Simulation summary

r2SCAN (on a learned potential's structures, which DFT didn't relax again where its forces were small, with any size correction from that potential's own relaxations) predicts that IrFeO₄ (#65) (ion: O, by: vacancy, directions: 3) has a migration barrier for O by vacancies in all three directions of 1.83 eV.
r2SCAN+U (on a learned potential's structures, which DFT didn't relax again where its forces were small, with any size correction from that potential's own relaxations) gives CrGaO₃ (#148) (ion: O, by: vacancy, directions: 3) a migration barrier for O by vacancies in all three directions of 1.68 eV.
r2SCAN (on a learned potential's structures, which DFT didn't relax again where its forces were small, with any size correction from that potential's own relaxations) predicts that CaMgGe2O6 (C2/c) (remark: here with no correction for the supercell's size) has a migration barrier for O by vacancies in all three directions of 2.70 eV.
r2SCAN+U (on a learned potential's structures, which DFT didn't relax again where its forces were small, with any size correction from that potential's own relaxations) predicts that SnZr₂O₆ (#12) (remark: here with no correction for the supercell's size) has a migration barrier for O by vacancies in all three directions of 1.44 eV.
r2SCAN (on a learned potential's structures, which DFT didn't relax again where its forces were small, with any size correction from that potential's own relaxations) gives IrSc₆O₁₂ (#148) a migration barrier for O by vacancies in all three directions of 0.97 eV.
r2SCAN (on a learned potential's structures, which DFT didn't relax again where its forces were small, with any size correction from that potential's own relaxations) predicts that Sn₂Ba₃O₇ (#139) (ion: O, by: vacancy, directions: 3) has a migration barrier for O by vacancies in all three directions of 2.44 eV.
r2SCAN+U (on a learned potential's structures, which DFT didn't relax again where its forces were small, with any size correction from that potential's own relaxations) gives CaLaCrTiO6 (Pc) a migration barrier for O by vacancies in all three directions of 0.80 eV.
r2SCAN+U (on a learned potential's structures, which DFT didn't relax again where its forces were small, with any size correction from that potential's own relaxations) predicts that tetragonal spinel Cu₂GeO₄ (remark: here with no correction for the supercell's size) has a migration barrier for O by vacancies in all three directions of 1.40 eV.
r2SCAN (on a learned potential's structures, which DFT didn't relax again where its forces were small, with any size correction from that potential's own relaxations) predicts that monoclinic zinc tungstate has a migration barrier for O by vacancies in all three directions of 2.18 eV.
r2SCAN (on a learned potential's structures, which DFT didn't relax again where its forces were small, with any size correction from that potential's own relaxations) predicts that CdGa2SnO6 (R3) has a migration barrier for O by vacancies in all three directions of 1.07 eV.
r2SCAN+U (on a learned potential's structures, which DFT didn't relax again where its forces were small, with any size correction from that potential's own relaxations) predicts that double perovskite CrFeLa₂O₆ (#14) has a migration barrier for O by vacancies in all three directions of 0.89 eV.
r2SCAN (on a learned potential's structures, which DFT didn't relax again where its forces were small, with any size correction from that potential's own relaxations) gives MnMgBi₂O₆ (#146) (remark: here with no correction for the supercell's size) a migration barrier for O by vacancies in all three directions of 0.72 eV.
r2SCAN (on a learned potential's structures, which DFT didn't relax again where its forces were small, with any size correction from that potential's own relaxations) predicts that Cr₂Al₃Y₃O₁₂ (#230) (remark: here with no correction for the supercell's size) has a migration barrier for O by vacancies in all three directions of 1.18 eV.
r2SCAN (on a learned potential's structures, which DFT didn't relax again where its forces were small, with any size correction from that potential's own relaxations) gives SnHfO₄ (#65) a migration barrier for O by vacancies in all three directions of 1.47 eV.
r2SCAN+U (on a learned potential's structures, which DFT didn't relax again where its forces were small, with any size correction from that potential's own relaxations) gives MnZnO₃ (#148) a migration barrier for O by vacancies in all three directions of 2.08 eV.
PBEsol (on a learned potential's structures, which DFT didn't relax again where its forces were small, with any size correction from that potential's own relaxations) gives W₄LaO₁₂ (#229) (ion: O, by: vacancy, directions: 3) a migration barrier for O by vacancies in all three directions of 0.90 eV.